Calculated properties

EAM (force field) gives Pt2Al (Pnma) (+2.4% biaxial (010) strain at constant perpendicular cell length) (remark: doubtful: it relaxed to a cell whose proportions differ from the given one's by over 8%) an energy relative to the unstrained cell of 23.03 meV/atom and a mean in-plane stress, positive in tension of 9.282 GPa.
PBEsol gives Zn3SnHg2S6 (P1) (uniaxially strained by -3.6% along [100], zero transverse strain) an energy relative to the unstrained cell of 8.876 meV/atom and a uniaxial stress, positive in tension of -3.475 GPa.
PET-MAD-S 1.6 (machine-learned potential) predicts that YSn2 (Cmcm) ((001)-plane biaxial strain: +2.4%) has an energy relative to the unstrained cell of 8.535 meV/atom and a mean in-plane stress, positive in tension of 2.098 GPa.
BEEF-vdW gives In4BAs3Sb2 (R3m) ((11-20)-plane biaxial strain: +1%) an energy relative to the unstrained cell of 1.558 meV/atom and a mean in-plane stress, positive in tension of 0.886 GPa.
SevenNet-l3i5+D3(BJ) (machine-learned potential) predicts that beta-InSe ((0001)-plane biaxial strain: +1%) has an energy relative to the unstrained cell of 1.475 meV/atom and a mean in-plane stress, positive in tension of 0.775 GPa.
SevenNet-l3i5 (machine-learned potential) gives Hf3C2Sb (P6_3/mmc) ((0001)-plane biaxial strain: -0.75%) an energy relative to the unstrained cell of 1.654 meV/atom and a mean in-plane stress, positive in tension of -2.234 GPa.
SevenNet-l3i5 (machine-learned potential) gives Ag3TlZrS4 (P-43m) (+1% biaxial (001) strain at constant perpendicular cell length) an energy relative to the unstrained cell of 1.220 meV/atom and a mean in-plane stress, positive in tension of 0.670 GPa.
r2SCAN gives LuAgO2 (P6_3/mmc) (applied [0001]–[1-100] shear of +1.12%) an energy relative to the unstrained cell of 0.033 meV/atom and a shear stress of 0.082 GPa.